Compound & Space group & Case & Functional & Remark & Result \\
\hline
gas-phase reaction HfF2Cl2 → HfFCl2 + F & - & - & a collision-limit estimate on PBE0-D3(BJ) & not checked against measurements & log10 of an upper bound on the high-pressure rate constant in s⁻¹ (200 °C) -54.0; log10 of an upper bound on the high-pressure rate constant in s⁻¹ (300 °C) -41.6; log10 of an upper bound on the high-pressure rate constant in s⁻¹ (400 °C) -32.9 \\
the reaction Hf(N(CH3)2)* + H* → Hf* + HN(CH3)2* on Si-terminated HfSi(210) (axes b < c < a) & - & - & r2SCAN+rVV10//rev-vdW-DF2 & this method puts whole depositions too far uphill & reaction energy (each species adsorbed separately) 0.81 eV \\
hydroxylated (0001) surface of α-Al2O3 with a bridging OH density of 15.3 nm⁻² & - & reaction O-AlMe(OiPr)* + O3 → O-Al(OiPr)(OOOMe)* (oxidant's insertion; following O-H* + AlMe2(OiPr) → O-AlMe(OiPr)* + CH4; the grafted Al is bonded to one O and one OH of the surface), A = 1.37 nm² per surface cell & transition-state theory on r2SCAN+rVV10 & not checked against measurements; a barrierless path may exist; a higher saddle may lie on the way; a lower path may exist; one determinant describes ozone poorly; the saddle covers only a later part of the step; the saddle may be that of another motion & log10 of the rate constant of crossing the barrier in s⁻¹ (from the start of the path, 100 °C) 10.7; log10 of the rate constant of crossing the barrier in s⁻¹ (from the start of the path, 200 °C) 11.0; log10 of the rate constant of crossing the barrier in s⁻¹ (from the start of the path, 300 °C) 11.2; log10 of the rate constant of crossing the barrier in s⁻¹ (from the start of the path, 400 °C) 11.4 \\
HfZrO4 & Pc & Cu on Hf's site, polar orthorhombic phase, Hf and Zr in alternate (001) planes, charge 0, spin 3/2, about C1 symmetry, nucleus: O with 1 Cu at 1.98 Å, 1 Hf at 2.12 Å and 2 Zr at 2.14 to 2.27 Å, 1.98 Å from the atom with the most spin & DFT-HSE06 & a lower, rearranged state exists & principal ¹⁷O hyperfine value (smallest in size) -7.62 MHz; principal ¹⁷O hyperfine value (middle in size) -7.91 MHz; principal ¹⁷O hyperfine value (largest in size) -41.6 MHz; core-polarization part of the isotropic ¹⁷O hyperfine coupling 9.21 MHz \\
a-InGaZnO (In:Ga:Zn = 1:3:2) & - & O atom (neighbours Ga at 1.85 Å (which has 4 O), Ga at 1.99 Å (4 O), Zn at 1.99 Å (4 O), In at 2.37 Å (5 O); 2.45 Å from the defect) at an O vacancy (charge 0; the missing O was bonded to 2 In and 1 Ga; nearest metals In at 1.6 Å, Ga at 1.9 Å, In at 2.0 Å, Ga at 3.2 Å and Ga at 3.2 Å) & r2SCAN ΔSCF & not checked against measurements; a learned potential made the glass & core-level O 1s binding-energy shift (relative to its element's mean in the defect-free film) 0.32 eV \\
F on O's site in amorphous Ga-Zn oxide (Ga:Zn = 1:5) & - & at an O site originally bonded to Zn at 1.96 Å, Zn at 2.00 Å, Zn at 2.02 Å, Zn at 2.03 Å & DFT-HSE06 & a learned potential made the glass; not checked against measurements; one site in one model; the ion has left its site, so it's more like an interstitial near a neutral vacancy & transition level below conduction band (+1/-1) -0.54 eV \\
methylated a-SiO2 (SiOCH model) with 2.8 Si-CH3 and 1.4 OH per nm² & - & PH3 adsorbed, A = 1.45 nm² per cell & ωB97M-V//r2SCAN+rVV10 & not checked against measurements; one patch of a glass that a learned potential made; the slab may have a lower form & molecular adsorption energy (negative if bound) -0.41 eV \\
the reaction AlCl3* → AlCl2* + Cl* on Ru(0001) & - & - & harmonic transition-state theory on optB88-vdW//rev-vdW-DF2 & the same calculation in rev-vdW-DF2 missed its lab check on barriers; it probably has a faster way to split; no saddle, as the path falls straight to the products & log10 of the forward rate constant in s⁻¹ (200 °C) 13.0; log10 of the forward rate constant in s⁻¹ (300 °C) 12.9; log10 of the forward rate constant in s⁻¹ (400 °C) 12.9; log10 of the backward rate constant in s⁻¹ (300 °C, per site at unit coverages) 10.3; log10 of the reaction probability per collision from the gas (300 °C) 0.0 \\
ZrO2 (polar orthorhombic Pca2₁) doped with Sc on 6.25% of the cation sublattice and charge-balanced by vacancies on 1.56% of O sites & - & biaxially strained (-1%) (001) film, single Zr30Sc2O63 SQS, coherent polarization reversal, O-crossing path through Pbcm (cation planes traversed) & DFT-PBEsol & not checked against measurements & switching barrier 133.8 meV per formula unit; energy of the reversed state relative to the start, with the dopants left in place 1.4 meV per formula unit; spontaneous polarization (half the charge switched along c) 65.6 μC/cm² \\
clean Si(001)-(2×1) surface with rebonded SB step edges & - & reaction SiH4(g) → SiH3* + H* (dissociative adsorption) at the two atoms of the upper terrace's last dimer (bare Si and bare Si), A = 4.73 nm² per surface cell & HSE06-D3(BJ)//r2SCAN+rVV10 & not checked against measurements; the steps were kept buckled, though a level form with spins is lower in some methods & adsorption energy before reaction (negative if bound) -0.56 eV; reaction energy (from the separated reactants to the product) -2.24 eV \\
CH2F2 adsorbed on the clean W(110) surface & - & associative (non-dissociative) adsorption at 0.88 nm⁻² & rev-vdW-DF2 & the same calculation in r2SCAN+rVV10 missed its lab check & adsorption energy (negative if bound) -0.22 eV \\
a-InZnO (In:Zn = 1:2) & - & H atom (neighbours Zn at 1.64 Å (which has 3 O), Zn at 1.69 Å (3 O); nearest O at 2.67 and 2.79 Å) at an O vacancy holding one H (charge 0; as H on metal; the missing O was bonded to 4 Zn; nearest metals Zn at 1.7 Å, Zn at 1.8 Å, Zn at 2.3 Å, Zn at 3.2 Å and Zn at 3.4 Å) & DFT-r2SCAN & a learned potential made the glass; this form is never the stable one in HSE06 & net s spin on the atom (in its PAW sphere) 0.003 electrons \\
bare Cu(111) slab & - & isopropoxodimethylaluminium adsorbed on a full inhibitor layer of acetic acid (bound by AcOH → C2H3O2* + ½ H2; 6.7 per nm²), supercell area 1.48 nm², p_gas = 10 Pa & transition-state theory on rev-vdW-DF2//r2SCAN+rVV10 & not checked against measurements; the inhibitors move aside, over an unknown barrier; with estimated vibrations & log10 of the equilibrium fractional coverage by the intact molecule, ignoring reactions (250 °C) -10.5 \\
amorphous Ga2O3 & - & O atom (bonded to 3 Ga; 3.80 Å from the defect) at an O vacancy (charge 0; the missing O was bonded to 3 Ga; nearest metals Ga at 1.4 Å, Ga at 1.5 Å, Ga at 2.3 Å, Ga at 3.2 Å and Ga at 3.6 Å) & DFT-r2SCAN & not checked against measurements; a learned potential made the glass; with the core hole its sign may differ & initial-state O 1s binding-energy shift (relative to its element's mean in the defect-free film) 0.27 eV; initial-state O 1s binding-energy shift (relative to the same atom without the defect) 0.04 eV \\
substitutional Ge at the Mo site 1.5 Å below the Si-terminated Mo3Si(110) surface & - & Ge shifts off the site during geometry optimization & RPBE on rescaled rev-vdW-DF2 geometries & the same calculation in rev-vdW-DF2 missed its lab check on pure metals & substitution energy (Ge taken from solid Ge, Mo returned to solid Mo) 0.73 eV; segregation energy (from the like site 4.1 Å deep, negative if this site is favored) -0.96 eV \\
amorphous InGaZnO4 of low density (5.24 g/cm³) & - & In atom (bonded to 6 O at 2.06 to 2.34 Å), defect-free, quenched sample 3 & HSE06 on r2SCAN geometries & such values missed their lab check, which had only other elements; a learned potential made the glass; the sign means little, as η is near 1 & quadrupole coupling C_Q of ¹¹⁵In 249 MHz \\
freestanding (112)-oriented tetragonal HfO2 (P42/nmc) thin film with a thickness of 8 cation layers & - & indexed with a = 3.6 Å, b = 3.6 Å, c = 5.2 Å, coverage of 1 HF per 36 Å² on each surface & r2SCAN on r2SCAN+rVV10 geometries & not checked against measurements & energy of the crystal that it was cut from relative to the bulk monoclinic (P21/c) phase 147.5 meV per cation \\
HCHO adsorbed on bare Mo(110) & - & coverage 0.89 per nm², intact & rev-vdW-DF2 & - & shortest bond from adsorbate O to surface Mo 2.08 Å \\
ZrAl & Cmcm & Al vacancy & DFT-r2SCAN & not checked against measurements; uses lower magnetic states in which it wasn't relaxed & migration volume (along c) 1.3 Å³; Vineyard attempt frequency (along c) 11 THz; magnitude of the saddle's imaginary frequency (along c) 4.8 THz \\
HfO2/SiO2 on Si(001) (model 2) & - & mean line of the regular Si atoms inside the amorphous SiO2 on the channel's upper face in a stack & PBEsol on HSE06 geometries & one small model of the interface; the frozen core made Si's shifts 12% too large in test molecules & standard deviation over atoms of the initial-state Si 2p shift 0.23 eV \\
alpha-silicon nitride & - & P at the Si position, Wyckoff 6c, CN = 4 (N), d_avg = 1.73 Å & DFT-HSE06 & the host's gap may be too narrow; this method missed its lab check & transition level above valence band (+1/-1) 4.25 eV; transition level below conduction band (+1/-1) 1.88 eV \\
gallium(III) nitride & - & O at the N position, charge +1, atom: Ga with 3 N at 1.92 Å and 1 O at 2.03 Å, 2.0 Å from the defect & PBEsol ΔSCF on r2SCAN geometries & such values missed their lab check, which had only other elements & core-level Ga 2p binding-energy shift (relative to the perfect crystal) 0.86 eV \\
Ni substituting for Cu at the (101)[010] symmetric tilt grain boundary in θ-CuAl2 & - & 4.34 solute atoms per nm² & DFT-r2SCAN & a lower structure of the clean boundary exists & shortest Ni-Al distance 2.33 Å; shortest Ni-Cu distance 2.41 Å; Bader charge of the Ni solute -2.95 e; expansion normal to the boundary, relative to the clean one -0.03 Å \\
intermediate of the gas-phase ligand exchange Cu(Me-amd) + Zn(C2H5)2 → Cu(C2H5) + Zn(Me-amd)(C2H5) & - & singlet, with both the old and the new bonds; Me-amd: N,N'-dimethylacetamidinate & ωB97X-D3(BJ) & - & entropy at 298 K and 1 bar relative to the separated reactants -202.7 J/(mol K); Cu-Zn distance (additional bond between the two reactants) 2.38 Å; Cu-Zn Mayer bond order (additional bond between the two reactants) 0.28; total Hirshfeld charge on the first reactant's atoms 0.10 e \\
aqueous cleavage of the Si-O bond of Si(CH3)3-OSi(OH)3 (a cluster model of a silylated oxide or low-k film) by HF with H3PO4 & - & 1 M pre-complexed etchant, +3 explicit H2O, direct reaction, no adduct formed & ωB97M-V/SMD//B3LYP-D4 & this method missed its lab check & Gibbs energy barrier at 25 °C (largest rise from the reactants or any minimum reached first) 91.4 kJ/mol; log10 of the Eyring rate per bond in s⁻¹ (25 °C, 1 mol/L of preassociated etchant) -3.2 \\
wz-Zn0.67Mg0.33O with Al and compensating vacancies on 8.33% and 4.17% of the cation lattice sites, respectively & - & 0 GPa, Zn26Mg16Al4O48 quasirandom supercell, single configuration, one polar domain & DFT-r2SCAN & not checked against measurements & elastic constant C11 198 GPa; elastic constant C12 111 GPa; elastic constant C13 98 GPa; elastic constant C33 156 GPa; elastic constant C44 43 GPa \\
Cu cluster with 4 atoms on θ-TaN(0001), the next N sites being fully occupied by NH & - & most stable isomer not lying flat on the surface & DFT-PBEsol & an idealized termination & shortest Cu-Cu distance within the cluster 2.33 Å; shortest distance to a surface N atom 1.97 Å; net Bader charge on the cluster 0.88 e; net Hirshfeld spin moment on the cluster 0.0 μB; adhesion energy against the free cluster frozen in this shape (positive if bound) 3.12 eV \\
(0001)-oriented wurtzite Al0.67Sc0.33N between shorted (111)-oriented aluminum electrodes & - & 8 cation planes thick, ordered alloy with zigzag chains of the rarer cation, fcc Al strained to fit the film, abrupt single-domain model, with 1/3 O added for each outermost cation at its top interface, polarized toward the top interface & PBEsol on r2SCAN+rVV10 geometries & not checked against measurements; an electrode reconstructed; an electrode reconstructed in the reference capacitor; includes any change in the interface's reconstruction & energy change from the stoichiometric interface (relative to O2 at 0 K, uncorrected) -4.56 eV per O added \\
*BN(C(CH3)(NCH3))(CH3) dissociation to *Me-amd + *B on Ir(111) & - & Me-amd: N,N'-dimethylacetamidinate & harmonic transition-state theory on RPBE//rev-vdW-DF2 & - & log10 of the forward rate constant in s⁻¹ (200 °C) -6.1; log10 of the forward rate constant in s⁻¹ (300 °C) -2.8; log10 of the forward rate constant in s⁻¹ (400 °C) -0.5; log10 of the backward rate constant in s⁻¹ (300 °C, per site at unit coverages) 6.7 \\
AlCpI2 adsorbed on Al-terminated Al3Ti(110) & - & - & RPBE//rev-vdW-DF2 & the same calculation in rev-vdW-DF2 missed its lab check; some starts fell apart, so it may be short-lived & adsorption energy (negative if bound) -1.00 eV; formation energy (against Al(s), CH4(g), HI(g) and H2(g)) 3.62 eV \\
silicon substituted on the hafnium site at the 180° domain wall on (010) in ferroelectric Pca2_1 HfO2 & - & with the tetragonal pattern kept and the polar layers in register, at -1% biaxial strain across the polar axis, charge 0, defect at (0, 0, 0) of the non-polar parent's cell, one defect per 53 Å² of wall & HSE06 on r2SCAN+rVV10 geometries & not checked against measurements & size of its energy difference between the two domains 0.000 eV \\
a-GaZnO (Ga:Zn = 1:1) & - & Zn atom (neighbours O at 1.94, 1.98 and 2.01 Å; H at 1.70 Å; nearest metal Ga at 2.81 Å; 1.7 Å from the defect) at an O vacancy holding two H (charge 0; as two H on metals; the missing O was bonded to 2 Ga and 1 Zn; nearest metals Ga at 1.8 Å, Zn at 1.9 Å, Ga at 2.2 Å, Zn at 3.2 Å and Ga at 3.2 Å) & r2SCAN ΔSCF & not checked against measurements; a learned potential made the glass & core-level Zn 2p binding-energy shift (relative to its element's mean in the defect-free film) 0.05 eV \\